Calculated properties

When cleavage along a (111) plane doped with P at Si sites in cubic Si (Fd$\bar{3}$m) (1.95 P atoms/nm² (1 per 4 primitive surface cells), charge-neutral supercell, cleaved between atomic layers 2.36 Å apart) is calculated with PBEsol on rescaled r²SCAN geometries (remark: not checked against measurements), the change in rigid work of separation per P atom relative to the pure crystal is -1.36 eV, the rigid-block cohesive strength estimated at the separation of maximum traction in r2SCAN is 19.1 GPa and the relative shift of the maximum traction from the pure-crystal value, estimated at the opening of maximum traction in r2SCAN is -10.6 %.

We ran HSE06 ΔSCF on r²SCAN+rVV10 geometries on an N atom (bonded to 2 C and Hf, and to Hf of the surface; N-C 1.47 to 1.48 Å, N-Hf 2.30 Å, N-surface Hf 2.45 Å) of intact adsorbed Hf(NMe2)4 on fluorinated monoclinic HfO$_{2}$($\bar{1}$11) surface (18.3 F/nm²) (θ = 0.76 nm⁻²) (remark: not checked against measurements; the surface is metastable, as it has a lower form; a bond of the surface opens) and found that its shift of the nitrogen 1s binding energy from that of nitrogen bonded to 2 C and one Hf in tetrakis(dimethylamino)hafnium vapour is 2.03 eV.